Computed values

DFT-PBE gives Ni5Te8 [#164] an atomic volume of 21.8 Å3/atom.